According to PBE+D3, the Hg5STe4(100) surface [Imm2] (6.8 Å thick film) (remark: doubtful: it includes the strain energy of another functional's geometry) has a surface energy of 0.4 J/m2.